First-principles data

| formula | system | functional | remark | average magnitude of the ¹¹⁵In quadrupole coupling constant C_Q over all In atoms [MHz] | magnitude of the ¹¹⁵In quadrupole coupling constant C_Q averaged over the 12 atoms with 5 O nearest neighbors [MHz] | magnitude of the ¹¹⁵In quadrupole coupling constant C_Q averaged over the 12 atoms with 6 O nearest neighbors [MHz] |
|---|---|---|---|---|---|---|
| low-density a-InGaZnO4 model with ρ = 5.53 g·cm⁻³ | 24 In atoms, pristine, quenched model 2 | r2SCAN meta-GGA | such values missed their lab check, which had only other elements; a learned potential made the glass | 200 | 235 | 164 |